Simulation summary

Task: estimate the HISS result for ZrTiNi2Ge4 (P4mm) (at 15 GPa).
Answer: density of states within about 0.2 eV of the Fermi level 0.341 states/eV per atom

Task: estimate the DFT-LDA result for cubic Ti<sub>3</sub>Si (Pm-3n) (fixed V<sub>3</sub>Si cell).
Answer: density of states within about 0.2 eV of the Fermi level 1.139 states/eV per atom

Task: estimate the DFT (PBEsol) result for tetragonal Ti<sub>2</sub>PdAu<sub>3</sub> (P4mm).
Answer: density of states within about 0.2 eV of the Fermi level 0.585 states/eV per atom, shear modulus (Hill average) 52.69 GPa, Young's modulus (Hill average) 144.2 GPa, elastic constant C11 205.5 GPa, elastic constant C12 188.7 GPa and elastic constant C13 136.8 GPa

Q: What does DFT (r2SCAN) give for rhombohedral Ti<sub>2</sub>AlC (R3m)?
A: The density of states within about 0.2 eV of the Fermi level is 0.333 states/eV per atom and the mean Fermi velocity is 4.365 10⁵ m/s.

Task: estimate the rev-vdW-DF2 result for hexagonal HfZrCGe (P-6m2).
Answer: density of states within about 0.2 eV of the Fermi level 0.358 states/eV per atom

Task: estimate the rev-vdW-DF2 result for orthorhombic Sr<sub>2</sub>Ru<sub>4</sub>Ge<sub>2</sub>AsP (Amm2) ((100) plane strained biaxially by +2%) (remark: doubtful).
Answer: density of states within about 0.2 eV of the Fermi level 0.458 states/eV per atom

Task: estimate the DFT (PBEsol) result for full-Heusler NbRu<sub>2</sub>Ga.
Answer: density of states within about 0.2 eV of the Fermi level 0.073 states/eV per atom, Drude plasma energy (mean over directions) 1.762 eV and resistivity times mean free path, ρλ (mean over directions) 79.48 10⁻¹⁶ Ω m²

Task: estimate the hybrid DFT (HSE06) result for NiAs-type AlAs (uniaxial strain ∥ [0001]: +2%, transverse dimensions constant).
Answer: density of states within about 0.2 eV of the Fermi level 0.171 states/eV per atom, mean Fermi velocity 6.728 10⁵ m/s, energy relative to the unstrained cell 3.737 meV/atom and uniaxial stress, positive in tension 3.304 GPa

Q: What does DFT (PBEsol) give for WMoVCrC2 (P4mm) (on the lattice of NbMoVCrC2)?
A: The density of states within about 0.2 eV of the Fermi level is 0.518 states/eV per atom.

Q: What does hybrid DFT (HSE06) give for hexagonal Sc<sub>3</sub>CoAl<sub>3</sub>Ge<sub>2</sub> (P-62m) ((10-10) plane strained biaxially by +0.5%)?
A: The density of states within about 0.2 eV of the Fermi level is 0.210 states/eV per atom, the energy relative to the unstrained cell is 0.651 meV/atom and the mean in-plane stress, positive in tension is 1.206 GPa.

Q: What does optB88-vdW give for orthorhombic Ba<sub>2</sub>Hg<sub>3</sub>Ga (Pmm2) (fixed Ba<sub>2</sub>Ag<sub>3</sub>Ga cell) (remark: doubtful)?
A: The density of states within about 0.2 eV of the Fermi level is 0.746 states/eV per atom.

Q: What does hybrid DFT (HSE06) give for CaHfSb2 (R3m) (on the lattice of CaTiSb2)?
A: The density of states within about 0.2 eV of the Fermi level is 0.200 states/eV per atom and the mean Fermi velocity is 6.393 10⁵ m/s.

Q: What does r²SCAN-L give for monoclinic HfTiSe<sub>2</sub>Te<sub>2</sub> (P2/m) (-1% uniaxial deformation along [010])?
A: The density of states within about 0.2 eV of the Fermi level is 0.252 states/eV per atom.

Task: estimate the HSE12s result for orthorhombic V<sub>2</sub>Ag (Fmmm).
Answer: density of states within about 0.2 eV of the Fermi level 0.511 states/eV per atom and mean Fermi velocity 4.323 10⁵ m/s

Q: What does hybrid DFT (HSE06) give for orthorhombic ScZr<sub>2</sub>AgCu<sub>2</sub>Al<sub>3</sub> (Amm2)?
A: The density of states within about 0.2 eV of the Fermi level is 0.392 states/eV per atom.

Q: What does DFT (PBEsol) give for Y3RuAl3Si2 (P-62m)?
A: The density of states within about 0.2 eV of the Fermi level is 0.376 states/eV per atom, the shear modulus (Hill average) is 72.07 GPa, the Young's modulus (Hill average) is 175.1 GPa, the elastic constant C11 is 171.5 GPa, the elastic constant C12 is 41.95 GPa and the elastic constant C13 is 78.32 GPa.

Q: What does DFT (PBEsol) give for tetragonal La<sub>2</sub>AsO<sub>2</sub> (I4/mmm) (fixed Y<sub>2</sub>AsO<sub>2</sub> cell)?
A: The density of states within about 0.2 eV of the Fermi level is 0.282 states/eV per atom.

Q: What does hybrid DFT (HSE06) give for C3Si7 (Imm2)?
A: The density of states within about 0.2 eV of the Fermi level is 0.117 states/eV per atom.

Q: What does hybrid DFT (HSE06) give for epsilon-Co<sub>3</sub>N (uniaxial strain ∥ [0001]: +1.5%, transverse dimensions constant) (remark: doubtful: the cell isn't fully relaxed)?
A: The density of states within about 0.2 eV of the Fermi level is 0.141 states/eV per atom, the spin polarisation near the Fermi level is -43.15 %, the largest spin moment on one atom is 2.102 μB, the energy relative to the unstrained cell is 71.64 meV/atom and the uniaxial stress, positive in tension is 3.300 GPa.

Q: What does DFT (r2SCAN) give for C11b Cr<sub>2</sub>Al (I4/mmm) ((110) plane strained biaxially by +1.6%)?
A: The density of states within about 0.2 eV of the Fermi level is 0.784 states/eV per atom, the mean Fermi velocity is 3.007 10⁵ m/s, the energy relative to the unstrained cell is 7.585 meV/atom and the mean in-plane stress, positive in tension is 5.930 GPa.

Q: What does hybrid DFT (HSE06) give for hexagonal TiAgZn (P-6m2) (fixed HfAgZn cell)?
A: The density of states within about 0.2 eV of the Fermi level is 0.647 states/eV per atom and the mean Fermi velocity is 3.840 10⁵ m/s.

Task: estimate the DFT (r2SCAN) result for hexagonal Ti<sub>3</sub>Pt<sub>2</sub>NiGa<sub>3</sub> (P-62m).
Answer: density of states within about 0.2 eV of the Fermi level 0.564 states/eV per atom

Task: estimate the HSEsol+SOC result for hexagonal ordered Zr<sub>0.5</sub>Ti<sub>0.5</sub>B<sub>2</sub> (P6/mmm).
Answer: density of states within about 0.2 eV of the Fermi level 0.112 states/eV per atom

Q: What does WC give for Zr2Ti2PbSb (I4mm)?
A: The density of states within about 0.2 eV of the Fermi level is 0.879 states/eV per atom.